[r²SCAN+rVV10] monoclinic Y2RhGa3 (space group Cm): shear modulus = 45 GPa, Young's modulus = 117 GPa